1. the aqueous cleavage of the Si-O bond of Si(OSiH3)2(OH)-OH (a cluster model of SiO2) by HF with H3O⁺, 3 further explicit waters, etchant at 1 mol/L, its parts already together, associative path: ωB97M-V/SMD//B3LYP-D4 (remark: this method missed its lab check) Gibbs free energy of the fifth transition state (Si–O bond cleavage) relative to the separated reactants at 25 °C 29.1 kJ mol⁻¹, Gibbs free energy change from the separated reactants to the product complex at 25 °C -0.7 kJ mol⁻¹
2. the aqueous cleavage of the Si-N bond of Si(NH2)2F-NHSiH3 (a cluster model of silicon nitride) by H3PO4, 6 further explicit waters, etchant at 1 mol/L, associative path: r2SCAN-D4/SMD//B3LYP-D4 (remark: this method missed its lab check; in ωB97M-V/SMD it lies below a neighboring minimum, so is no barrier from that side) G_rel (TS5, H transfer, 25 °C, zero at separated reactants) -85.3 kJ mol⁻¹
3. Ge–O bond cleavage in GeF3-OGe(OH)3 (a cluster model of GeO2) by HF in aqueous solution, 3 additional explicit water molecules, 1 M etchant, associative mechanism: ωB97M-V/C-PCM//B3LYP-D4 (remark: this method missed its lab check) Gibbs free energy of the fifth transition state (Ge–O bond cleavage) relative to the separated reactants at 25 °C -9.8 kJ mol⁻¹, Gibbs free energy change from the separated reactants to the product complex at 25 °C -50.2 kJ mol⁻¹
4. aqueous etch step in which H2O, aided by H3PO4, breaks the Si-N bond of Si(OH)-NH at one corner of the silicon nitride model cage Si4(NH)6 with H on the other corners, 3 additional explicit water molecules, 1 M etchant, associative mechanism: ωB97M-V/C-PCM//B3LYP-D4 (remark: this method missed its lab check; the vibrations don't confirm a saddle) Gibbs free energy of the fifth transition state (Si–O bond cleavage) relative to the separated reactants at 25 °C 3.1 kJ mol⁻¹
5. aqueous cleavage of the Si-N bond of Si(NH2)3-N(SiH3)2 (a cluster model of silicon nitride) by water (helped by NH4⁺), 3 additional explicit water molecules, 1 M etchant, associative mechanism: r2SCAN-D4/SMD//B3LYP-D4 (remark: this method missed its lab check; in ωB97M-V/SMD it lies below a neighboring minimum, so is no barrier from that side) G_rel (TS5, H transfer, 25 °C, zero at separated reactants) 5.9 kJ mol⁻¹
6. Si–N bond-breaking reaction between HF and Si(NH2)2F-NHSiH3 (silicon nitride in the cluster approximation) under aqueous conditions, 4 additional explicit water molecules, 1 M etchant, associative mechanism: ωB97M-V/C-PCM//B3LYP-D4 (remark: this method missed its lab check; a structure keeps a stray imaginary mode; the vibrations don't confirm a saddle) G_rel (TS5, H transfer, 25 °C, zero at separated reactants) -12.0 kJ mol⁻¹
7. the aqueous cleavage of the Si-O bond of Si(OH)F2-OSiH3 (a cluster model of SiO2) by F⁻, 6 further explicit waters, etchant at 1 mol/L, associative path: LC-ωPBE-D3(BJ)/SMD//B3LYP-D4 (remark: this method missed its lab check) Gibbs free energy of the fifth transition state (Si–O bond cleavage) relative to the separated reactants at 25 °C 26.6 kJ mol⁻¹, Gibbs free energy change from the separated reactants to the product complex at 25 °C -8.1 kJ mol⁻¹
8. oxidation by aqueous HO2⁻ of the Ge–Ge bond in germanium modeled as a GeF3–GeH3 cluster, with 3 extra water molecules treated explicitly, 1 mol L⁻¹ etchant, oxidation via a multistep mechanism: ωB97M-V/SMD//B3LYP-D4 (remark: this method missed its lab check; the vibrations don't confirm a saddle) Gibbs energy of the fifth transition state relative to the separated reactants (Ge-O forms and Ge-O breaks, 25 °C) 22.1 kJ/mol